* CsLaS2 (cesium lanthanum sulfide) [R-3m, #166], p-type transport: HSE06 + spin-orbit coupling Seebeck coefficient at 900 K (doping 1e+18 per cm³) 834 μV/K, Seebeck coefficient at 900 K (doping 1e+19 per cm³) 636 μV/K, Seebeck coefficient at 900 K (doping 1e+20 per cm³) 438 μV/K, Seebeck coefficient at 900 K (doping 1e+21 per cm³) 245 μV/K
* B2 SnTe: r2SCAN+rVV10 bulk modulus 46 GPa; vs experiment: SnTe (cubic, Fm-3m): bulk modulus = 43.5 GPa (300 K)
* SrNi4O8 (strontium nickel oxide) [R-3m, #166]: r2SCAN+U isochoric specific heat at 298 K 0.507 J/(g K)
* SrCaRu2Si4 [Pm], Ru 3d5/2 core level: HSE06 binding energy from the Fermi level 277.65 eV
* Nb2B3 (niobium boride) [Cmcm, #63]: r2SCAN percent change of axes for 1 percent of volume (a) 0.37, percent change of axes for 1 percent of volume (b) 0.33, percent change of axes for 1 percent of volume (c) 0.31
* Na2Cd3(P2O7)2 [P-1, #2], mobile electrons: HSE06 + spin-orbit coupling Seebeck coefficient at 600 K (doping 1e+18 per cm³) -486 μV/K, Seebeck coefficient at 600 K (doping 1e+19 per cm³) -291 μV/K, Seebeck coefficient at 600 K (doping 1e+20 per cm³) -119 μV/K
* InAsSe [Pnma, #62]: r2SCAN+rVV10 mean on site force constant (In) 132 N/m, mean on site force constant (As) 124 N/m, mean on site force constant (Se) 108 N/m
* MgCdSe2 [R3m], holes: r2SCAN + spin-orbit coupling highest power factor over relaxation time (300 K) 6.7 ×10¹⁰ W/(m K² s), highest power factor over relaxation time (600 K) 20 ×10¹⁰ W/(m K² s), highest power factor over relaxation time (900 K) 38 ×10¹⁰ W/(m K² s)
* NiRh2F12 (nickel rhodium fluoride) [P-1, #2]: HSE06 electronic permittivity 3.22, refractive index 1.79, birefringence 0.034, reflectance below the gap 0.081, electronic polarisability 18.4 Å³ per formula unit
* Li4NH [I41/a, #88], at 300 kelvin: r2SCAN frequency below which heat is carried (50%) 105 cm-1, frequency below which heat is carried (90%) 282 cm-1
* AuInS2 (gold indium sulfide) [P63/mmc, #194], at 300 kelvin: r2SCAN frequency below which heat is carried in 100 nm grains (50%) 56 cm-1, frequency below which heat is carried in 100 nm grains (90%) 141 cm-1
* Sr2GeO4 [I4/mmm, #139], at 600 kelvin: r2SCAN lattice thermal conductivity 4.7 W/(m K), isotopically pure lattice thermal conductivity 4.7 W/(m K), lattice thermal conductivity in 100 nm grains 3.6 W/(m K), lattice thermal diffusivity 1.6 mm²/s, isochoric heat capacity 3.01 MJ/(m³ K), heat capacity weighted anharmonic linewidth percent of frequency 5.1
* Ca3Ge2As4 [P21/c, #14], p-type transport: HSE06 Seebeck coefficient at 300 K (doping 1e+18 per cm³) 417 μV/K, Seebeck coefficient at 300 K (doping 1e+19 per cm³) 225 μV/K, Seebeck coefficient at 300 K (doping 1e+20 per cm³) 74 μV/K, Seebeck coefficient at 300 K (doping 1e+21 per cm³) 43 μV/K
* OsGe2 [C2/m], holes: r2SCAN + spin-orbit coupling (remark: The undoped crystal's own electrons and holes change the coefficient by 10 μV/K or more up to 10²⁰ per cm³ at 300 K, up to 10²⁰ at 600 K and up to 10²¹ at 900 K, and the second set's often at heavier doping and lower temperature too. Those values hang on the overlap, and on giving electrons and holes the same relaxation time. HSE06 gives these bands a gap of 0.22 eV) Seebeck coefficient at 300 K (doping 1e+18 per cm³) 39 μV/K, Seebeck coefficient at 300 K (doping 1e+19 per cm³) 43 μV/K, Seebeck coefficient at 300 K (doping 1e+20 per cm³) 74 μV/K, Seebeck coefficient at 300 K (doping 1e+21 per cm³) 49 μV/K
* SrCaO2 (strontium calcium oxide) [I41/amd, #141]: r2SCAN electronic permittivity 3.53, ionic permittivity 16.6, refractive index 1.88, birefringence 0.001, reflectance below the gap 0.093, electronic polarisability 6.77 Å³ per formula unit
* Ba3Fe3TaSi2O14 [P321, #150]: r2SCAN+U calculated least direct gap 3.14 eV, calculated band gap with spin-orbit coupling 2.97 eV